- CaLaPtAu in #216: DFT (r2SCAN) spectral position of the reflectivity minimum 730 nm, reflectivity at the bottom of the spectral dip 39 %